* O_i point defect near the interface of a-HfO2 on a-In3GaZn2O8, 1.0 Å into the amorphous HfO2 from interface 1, bonded to 2 Hf + 1 O + 1 Zn at charge +2, bonded to 1 Hf + 1 In + 1 Zn at charge -2: TASK (remark: one site in one model; the same calculation in HSE06 missed its lab check) U_eff = E(q+1) + E(q−1) − 2E(q) at q = 0 0.44 eV, U_eff = E(q+1) + E(q−1) − 2E(q) at q = -1 -0.33 eV
* zinc substituting for hafnium near the interface of amorphous HfO2 on amorphous InGaZn4O7, 5.9 Å into the amorphous HfO2 from interface 1, at a site bonded to 6 O: HISS (remark: one site in one model; includes a wider rearrangement of the stack; involves a charge at which the stack's own anions bond to each other; not converged with the cell's size; the same calculation in HSE06 missed its lab check) U_eff = E(q+1) + E(q−1) − 2E(q) at q = -1 -0.82 eV
* O_i point defect near the interface of a-HfO2 on a-InGa3Zn2O8, 6.3 Å into the amorphous InGa3Zn2O8 from interface 1, bonded to 1 Ga + 1 O at charge +1, bonded to 1 Ga + 1 In + 2 Zn at charge -2: r²SCAN (remark: one site in one model; includes a wider rearrangement of the stack; the defect moves or rebonds away from this site; not converged with the cell's size; its depth differs with its charge; the same calculation in HSE06 missed its lab check) U_eff = E(q+1) + E(q−1) − 2E(q) at q = 0 1.14 eV, U_eff = E(q+1) + E(q−1) − 2E(q) at q = -1 -0.92 eV
* a Si vacancy near the interface of Si2N2O on Si(001), 9.0 Å into the Si from interface 2, at a site bonded to 4 Si: TASK (remark: one site in one model; a nearby site is lower; a lower state of another sort isn't counted; a broken-symmetry spin state; the same calculation in HSE06 missed its lab check) U_eff = E(q+1) + E(q−1) − 2E(q) at q = +1 0.18 eV
* near-interface Si vacancy, SiO2 on the polar faces of 4H SiC, model no. 4, 1.3 Å into the 4H-SiC from interface 2, the C face, (000-1), of 4H-SiC against SiO2, at a site bonded to 4 C: HISS (remark: one site in one model; the defect moves or rebonds away from this site; includes a wider rearrangement of the stack; its rebonding leaves an atom further out short of a bond; not converged with the cell's size; the same calculation in HSE06 missed its lab check) U_eff = E(q+1) + E(q−1) − 2E(q) at q = +1 1.66 eV, U_eff = E(q+1) + E(q−1) − 2E(q) at q = 0 -0.28 eV
* Ga vacancy near the Al2O3/In0.5Ga0.5As(001) (As-terminated) interface, 2.4 Å into the In0.5Ga0.5As from interface 2, the lower As-terminated (001) face of In0.5Ga0.5As against Al2O3, at a site bonded to 4 As: HISS (remark: one site in one model; the defect moves or rebonds away from this site; not converged with the cell's size; the same calculation in HSE06 missed its lab check) U_eff = E(q+1) + E(q−1) − 2E(q) at q = +2 -1.19 eV, U_eff = E(q+1) + E(q−1) − 2E(q) at q = +1 1.76 eV, U_eff = E(q+1) + E(q−1) − 2E(q) at q = 0 -0.55 eV, U_eff = E(q+1) + E(q−1) − 2E(q) at q = -1 0.73 eV, U_eff = E(q+1) + E(q−1) − 2E(q) at q = -2 -0.50 eV
* O_i point defect near the interface of a-La2O3 on a-SiO2, 2.0 Å into the amorphous SiO2 from interface 1, bonded to 1 La + 1 O + 1 Si at charge 0, bonded to 2 Si at charge -2: HSE (remark: one site in one model; includes a wider rearrangement of the stack; the defect moves or rebonds away from this site; not converged with the cell's size; its depth differs with its charge; this method missed its lab check) U_eff = E(q+1) + E(q−1) − 2E(q) at q = -1 -1.81 eV
* O monovacancy close to the am-SiO2/beta-Ga2O3(-201) heterointerface, 3.1 Å into the amorphous SiO2 from interface 2, at a site bonded to 2 Si: HSE (remark: one site in one model; includes a wider rearrangement of the stack; its rebonding leaves an atom further out short of a bond; not converged with the cell's size; this method missed its lab check) U_eff = E(q+1) + E(q−1) − 2E(q) at q = +1 -2.81 eV
* O_i in amorphous InGaZnO4 with a low mass density of 5.53 g/cm³, at a site where it rests at charge 0 as a peroxide ion, with O bonded to Ga at 1.87 Å, Zn at 1.95 Å, and O bonded to Zn at 1.96 Å, Zn at 2.19 Å: HISS (remark: a learned potential made the glass; not checked against measurements, and a related check on crystals missed; a single hole may be bound too weakly; one site in one model; includes a lasting rearrangement of the glass) effective Hubbard correlation energy U of the defect -0.30 eV
* N-on-O substitution near the SiO2/polar GaN interfaces, 1.3 Å into the amorphous SiO2 from interface 1, the Ga face, (0001), of GaN against SiO2, at a site bonded to 1 Ga + 1 Si: r²SCAN (remark: one site in one model; the same calculation in HSE06 missed its lab check) U_eff = E(q+1) + E(q−1) − 2E(q) at q = 0 1.07 eV
* near-interface Ga vacancy, Al2SiO5 on (0001) GaN, 1.5 Å into the GaN from interface 2, the N face, (000-1), of GaN against Al2SiO5, at a site bonded to 4 N: TASK (remark: one site in one model; the defect moves or rebonds away from this site; the same calculation in HSE06 missed its lab check) U_eff = E(q+1) + E(q−1) − 2E(q) at q = +1 0.45 eV, U_eff = E(q+1) + E(q−1) − 2E(q) at q = 0 -0.82 eV
* interstitial H defect in the near-interface region of an Al2O3/4H-SiC(0001) stack, 2.5 Å into the 4H-SiC from interface 2, the C face, (000-1), of 4H-SiC against Al2O3, bonded to 1 C + 1 Si at charge +1, bonded to 1 C at charge -1: TASK (remark: one site in one model; the same calculation in HSE06 missed its lab check) U_eff = E(q+1) + E(q−1) − 2E(q) at q = 0 -0.08 eV
* interstitial H near the interface of amorphous Al2O3 on ZnO(11-20), 2.7 Å into the amorphous Al2O3 from interface 1, bonded to 1 O at charge +1, bonded to 2 Al at charge -1: HSE (remark: one site in one model; not converged with the cell's size; this method missed its lab check) U_eff = E(q+1) + E(q−1) − 2E(q) at q = 0 -5.08 eV
* N_O defect in a-In-Ga-Zn-O with a cation ratio of In:Ga:Zn = 4:1:1, at an O site originally bonded to In at 2.04 Å, In at 2.09 Å, In at 2.12 Å: HSE06 (relaxed in HSE06) (remark: a learned potential made the glass; not checked against measurements, and a related check on crystals missed; one site in one model) effective Hubbard correlation energy U of the defect 0.11 eV
* interstitial O near the interface of amorphous Al2O3 on amorphous SiO2, 2.0 Å into the amorphous Al2O3 from interface 1, bonded to 3 Al at charge +2, bonded to 4 Al at charge -2: r²SCAN (remark: one site in one model; includes a wider rearrangement of the stack; the defect moves or rebonds away from this site; not converged with the cell's size; the same calculation in HSE06 missed its lab check) U_eff = E(q+1) + E(q−1) − 2E(q) at q = 0 0.20 eV
* V_O near the interface of amorphous Al2O3 deposited on monolayer MoS2, 2.1 Å into the amorphous Al2O3 from interface 1, at a site bonded to 3 Al: HSE06+D3(BJ) (remark: one site in one model; a nearby site is lower; a lower state of another sort isn't counted; includes a wider rearrangement of the stack; not converged with the cell's size; an unsure charge correction; a lower structure may be missing; this method missed its lab check) U_eff = E(q+1) + E(q−1) − 2E(q) at q = +1 -1.40 eV